First-principles data

compound & symmetry & case & measured & theory & remark & result \\
\hline
B2 AlPd & Pm-3m & +0.8% uniaxial strain along [110] & - & PBEsol & - & lowest q = 0 optical phonon frequency ν$_{opt}$ (minus sign if imaginary) 233.1 1/cm \\
BaPd$_2$ & Fd$\bar{3}$m, No. 227 & on the lattice of CaPd2 & - & PET-OMat-S (machine-learned potential) & - & lowest q = 0 optical phonon frequency ν$_{opt}$ (minus sign if imaginary) 89.20 1/cm \\
magnesium diselenite (MgSe$_2$O$_5$) & C2/c, No. 15 & - & - & SevenNet-l3i5 (machine-learned potential) & - & lowest q = 0 optical phonon frequency ν$_{opt}$ (minus sign if imaginary) 66.61 1/cm \\
NaTa3O8 & Pmmn & -1.2% uniaxial strain along [010] & - & PBEsol & doubtful & m$_h$* (harmonic average over directions) 2.566 m₀ \\
In3GaTe2Se2 & P3m1 & -0.5% uniaxial strain along [1-100] & - & r2SCAN & - & calculated energy band gap 0.58 eV \\
CaTiGa$_4$ & P6/mmm, No. 191 & - & - & PBE & - & density of states within about 0.2 eV of the Fermi energy 0.656 states/eV per atom \\
B$_2$NSb & R3m, No. 160 & - & - & PBEsol & - & density 5.512 g cm⁻³; mean NN distance 1.774 Å; a-axis length 3.194 Å; cell length c 16.10 Å; mean Sb-site bond distance (CN = 4) 2.183 Å \\
RbSrClI$_2$ & P4/mmm, No. 123 & at 4 GPa & - & revPBE & - & calculated lowest direct band-gap energy E$_{dir}$ 4.257 eV \\
Nb$_2$O$_2$F$_3$ & C2/c, No. 15 & +3% biaxial strain in the (001) plane, other dimensions held & - & PBEsol & - & mean NN distance 2.037 Å; distance from fluorine to the closest atom in its first coordination shell 2.087 Å; longest F bond length in the first coordination shell 2.138 Å \\
SnSi3O8 & C2/m & -2% biaxial strain in the (010) plane & - & r2SCAN & - & a-axis length 8.388 Å; b 5.735 Å; cell length c 4.260 Å; density 5.366 g cm⁻³; mean NN distance 1.782 Å; distance from tin to the closest atom in its first coordination shell 1.996 Å \\
BiP$_4$TaO$_{10}$ & Pc, No. 7 & - & - & PBE & - & density 4.510 g cm⁻³; mean NN distance 1.684 Å; a-axis length 7.818 Å; b 10.25 Å; cell length c 6.768 Å; β angle of the conventional unit cell 113.8 degrees \\
MgGeN2 & R3m & +1% biaxial strain in the (0001) plane & unstrained MgGeN2 (Pna21): density = 4.41 g/cm³ (X-ray density, X-ray powder diffraction) & PBE & - & a-axis length 3.267 Å; cell length c 16.27 Å; density 4.140 g cm⁻³; mean NN distance 1.902 Å; distance from magnesium to the closest atom in its first coordination shell 2.020 Å; longest Mg bond length in the first coordination shell 2.165 Å \\
Ta$_2$PtCu & P4/mmm, No. 123 & - & - & EAM (force field) & doubtful: it relaxed to a cell whose proportions differ from the given one's by over 8% & elastic constant C$_{44}$ 65.12 GPa; Poisson's ratio (Hill) 0.393 \\
Ba$_3$Al$_3$SiGe$_2$ & R32, No. 155 & +1.5% biaxial strain in the (0001) plane & - & SCAN & - & calculated energy band gap 0.00 eV \\
TaTi$_2$PdSi$_4$ & Pmmm, No. 47 & - & - & PBEsol & - & longest Si bond length in the first coordination shell 2.863 Å \\
Ba$_3$ZnP$_2$S & P4/mmm, No. 123 & - & - & PBE0 & - & calculated lowest direct band-gap energy E$_{dir}$ 2.170 eV \\
molybdenum diselenide (MoSe$_2$) & P2$_1$/m, No. 11 & - & - & r²SCAN+D3(BJ) & - & V/N 20.9 Å³/atom \\
HfIr$_2$ & Fd$\bar{3}$m, No. 227 & - & - & optB88-vdW & - & lowest q = 0 optical phonon frequency ν$_{opt}$ (minus sign if imaginary) -94.51 1/cm \\
2H-silicon carbide & - & -1.5% uniaxial strain along [0001], other dimensions held & - & r2SCAN & - & mean NN distance 1.876 Å; distance from silicon to the closest atom in its first coordination shell 1.876 Å; longest Si bond length in the first coordination shell 1.877 Å \\
WCo$_7$ & Pmm2, No. 25 & +1% biaxial strain in the (100) plane & - & PBE & - & V/N 11.5 Å³/atom \\
Ge$_3$Si & P3m1, No. 156 & +6.75% shear strain between [0001] and [11-20] & - & GFN1-xTB (tight binding) & - & elastic strain energy 9.387 meV atom⁻¹; shear component of the stress tensor 1.875 GPa \\
PbZn4Se5 & I4/mmm & at 6 GPa & - & PBE & - & density of states within about 0.2 eV of the Fermi energy 0.188 states/eV per atom \\
Co$_4$GeSi$_3$ & R3, No. 146 & +1.2% shear strain between [0001] and [11-20] & - & PBEsol & - & calculated energy band gap 0.00 eV \\
hcp Cd & P63/mmc & at 1.5 GPa & - & PBEsol & - & volume change -2.491 % \\